Formula	Space group	System	Theory	Remark	Result
CsNaSe	P4/nmm	neutral V_{Na}, 24-atom simulation cell, with respect to the elemental phases	MS0	doubtful: it includes the strain energy of another functional's geometry	formation energy 2.81 eV
Pt₂Si (diplatinum silicide)	I4/mmm	Mg_{Si}, 1 of 8 replaced	DFT-r2SCAN	doubtful	density of states within about 0.4 eV of the Fermi level 0.299 states/eV per atom
Mo₄BSi	P4/mcc	-	DFT (LDA)	-	density of states within about 0.4 eV of the Fermi level 0.709 states/eV per atom
YPt₃As	I4mm	Ni_{Pt} (8-fold site), 1 of 15 replaced	N12	-	density of states within about 0.4 eV of the Fermi level 0.484 states/eV per atom